| Compound | Symmetry | System | Theory | Remark | Result |
|---|---|---|---|---|---|
| alpha-cristobalite SiO2 (101) surface carrying 4.9 × 10¹⁴ single silanols/cm² | - | band of the symmetric Ru-C stretch of CH bonded to two C and Ru (one mode per cell) at the reacting site before the step O-Ru(C5H5)* + H2O → O-Ru(OH)* + CpH (earlier: RuCp2 binds at O-H and loses Cp as CpH), 1.6 nm² cell | r²SCAN+rVV10 | less sure, as it couples to atoms that were held | assigned motion's contribution to the vibrational band 67 % |
| SiMe3(NMe2) adsorbed on Si(111), with one OH on each top Si atom | - | coverage 0.87 per nm², intact | ωB97M-V//r²SCAN+rVV10 | not checked against measurements; an idealized termination | binding energy to the surface (negative if bound) -0.72 eV |
| H⁺ release from aqueous [Ru(H2PO4)2(H2O)4]⁺ to form dissolved [Ru(H2PO4)2(OH)(H2O)3] | - | ligand, in any protonation state: phosphate | r²SCAN-D4/SMD//B3LYP-D4 with no outer waters and a literature proton hydration energy | the same calculation in ωB97M-V/SMD missed its lab check; the method's mean absolute error on like measurements is 4.0 log units | pKa (25 °C) 0.2 |
| alpha-aluminium oxide | - | pair made of a F dopant on an O site and a C dopant on an Al site, charge +1, spin 1/2, about C1 symmetry, nucleus: Al with 5 O at 1.83 to 2.13 Å and 1 F at 1.85 Å, 3.17 Å from the atom with the most spin | r²SCAN on HSE06 geometries | - | ²⁷Al CQ -6.58 MHz; N↑ − N↓ in the atom's Voronoi cell 0.008 electrons |
| amorphous In-Ga oxide (In:Ga = 1:2) | - | O atom (bonded to 1 In and 2 Ga; 3.28 Å from the defect) at an O vacancy holding one H (charge -1; as H on metal; the missing O was bonded to 3 Ga; nearest metals Ga at 1.6 Å, Ga at 2.1 Å, Ga at 2.9 Å, In at 3.1 Å and In at 3.4 Å) | HSE06 on r²SCAN geometries | such values missed their lab check; a learned potential made the glass; metals trap two of the electrons, and in HSE06 such forms are almost never as stable as charge +1; includes a lasting rearrangement of the glass | oxygen-17 quadrupolar coupling C_Q 4.26 MHz |
| (111) slab in vacuum with 5 cation layers cut from bulk rhombohedral HfO2 (space group R3) | - | indexed on a 5.1 × 5.1 × 5.1 Å cell, with 1 HF taken up on each face per 44 Å² cell, faces named by its polarization as cut | r²SCAN+rVV10 | not checked against measurements; the film left that phase as it relaxed, and what it became depends on the search | mean bond length of F bound to 1 cation (at the polarization's negative face) 1.94 Å; mean Bader charge of F bound to 1 cation (at the polarization's negative face) -0.72 e; mean bond distance from O to its 3 nearest-neighbor cations at the surface the polarization points away from 2.15 Å; mean Bader charge on O atoms coordinated to 3 cations on the negatively poled surface -1.32 e; mean bond distance from O to its 4 nearest-neighbor cations at the surface the polarization points away from 2.21 Å; mean Bader charge on O atoms coordinated to 4 cations on the negatively poled surface -1.34 e |
| a shorted capacitor of tetragonal (P4mm) BaTiO3 (001) between Al(001) electrodes | - | 16 cation planes thick, ending in TiO2 below and BaO above, fcc Al strained to fit the film, started as one domain, polarized away from the top interface, at the interface that the polarization points away from | r²SCAN+rVV10 | not checked against measurements; an electrode reconstructed | out-of-plane separation Δz between the film's outermost cations and the electrode's terminating plane 2.81 Å; buckling of the interfacial electrode plane 1.03 Å; σ_Bader (electrode half next to the interface) 3.26 e/nm²; mean Bader charge q_Bader of the film's outermost O -1.58 e; max. height of film O above the film's terminating cation layer 0.51 Å |
| zircon-type ZrSiO4 | - | pair made of H at an interstitial site and a La dopant on a Zr site, in its lowest form at each charge | HSEsol | the pair may not be bound; not checked against measurements | lowest principal value of the elastic dipole tensor for q = -2, EF = E_VBM (positive = expansive) 26.3 eV; middle of the three eigenvalues of the elastic dipole P, charge state q = -2, Fermi level pinned at the VBM, P > 0 for expansion 29.5 eV; P1 in the -2 charge state for EF = Ev (elastic dipole principal values ordered P1 ≥ P2 ≥ P3, positive for dilatation of the crystal) 33.1 eV |
| splitting of chemisorbed CH3CCH into adsorbed CH3CC and a hydrogen adatom on Al-terminated NiAl(100) | - | - | rev-vdW-DF2 | this method missed its lab check | transition-state energy relative to the adsorbed reactant 1.25 eV; Ea,app (from the gas-phase reactant) -1.63 eV |
| ZnInGaO4 | R3m | interstitial Mg, ordered model, charge +2, no free-carrier scattering, 1e20 defects/cm³, 300 K, relaxation-time approximation | PBEsol (partly with r²SCAN force constants) + T-matrix and Boltzmann transport | the same calculation in r2SCAN missed its lab check on dopants that give free carriers; the defect's scattering is probably a little low; the real, disordered material conducts heat much less well | phonon mean free path ℓ at which the normalised accumulated κ is 50% 260 nm |
| pristine copper (111) substrate | - | O atom (bonded to N, and to Cu of the surface) of intact adsorbed Co(CO)3(NO), coverage 1.14 per nm² | PBEsol ΔSCF on r²SCAN+rVV10 geometries | its lab check passed, but had no case like this | O 1s core-level binding energy relative to EF (calibrated against one experimental peak) 530.55 eV |
| zinc-blende InP | F-43m | Si on In's site next to a vacancy of P, charge +1, spin 1/2, about Cs symmetry, nucleus: P with 4 In at 2.54 to 2.59 Å, 6.62 Å from the atom with the most spin, mean of 2 alike | PBEsol on HSE06 geometries | - | N↑ − N↓ in the atom's Voronoi cell 0.018 electrons |
| amorphous 3:1:1 indium-gallium-zinc oxide | - | Ga atom (bonded to 4 O; 3.23 Å from the defect) at an O vacancy holding one H (charge -1; as H on metal; the missing O was bonded to 2 In and 2 Zn; nearest metals Zn at 1.7 Å, Zn at 1.9 Å, In at 2.4 Å, Zn at 2.5 Å and Ga at 3.2 Å) | HSE06 on r²SCAN geometries | such values missed their lab check; a learned potential made the glass; it may ionize in a larger cell; metals trap two of the electrons, and in HSE06 such forms are almost never as stable as charge +1; includes a lasting rearrangement of the glass | ⁷¹Ga quadrupole coupling constant (C_Q) 17.5 MHz |
| a regular Hf-O bond near the interface of HfO2 on Ge(001) | - | 1.8 Å into the amorphous HfO2 from interface 1, the upper (001) face of Ge against HfO2, total charge 0, reaction: among the atoms of Hf-O + H2O, a step that breaks Ge-Ge, O-Hf, O-Hf, Hf-O and O-H and forms Ge-O, Hf-O, Hf-O and O-H | RPBE | one path at one site in one model; an end point may not be fully relaxed; not checked against measurements | FS energy referenced to the separated reactants, neutral site and gas-phase H2O -0.50 eV |
| amorphous 4:1:1 indium-gallium-zinc oxide | - | In atom (neighbours O at 2.06, 2.10, 2.14, 2.19 and 2.45 Å; nearest metal In at 3.09 Å; 2.26 Å from the defect) at an O vacancy (charge +2; the missing O was bonded to 3 In; nearest metals In at 2.3 Å, In at 2.5 Å, In at 2.8 Å, In at 3.0 Å and In at 3.1 Å) | HSE06 ΔSCF on r²SCAN geometries | not checked against measurements; a learned potential made the glass; without the cell's charged background, about 0.2 eV higher per unit of positive charge | ΔEB(In 3d) with respect to the pristine-film In average 0.75 eV |
| hydroxylated β-Ga2O3(010), with 5.8 terminal OH and 5.8 bridging OH per nm² | - | C atom (in C6H18N3Ti; bonded to 3 H and N; one of 6 alike) of the adsorbed product of the step O-H* + Ti(NMe2)4 → O-Ti(NMe2)3* + HNMe2, coverage 0.73 per nm² | PBEsol ΔSCF on r²SCAN+rVV10 geometries | its lab check passed, but had no case like this; the product may have lower forms | C 1s binding energy (referenced to the vacuum level of the adsorbate-free surface, calibrated to one measured line) 290.46 eV |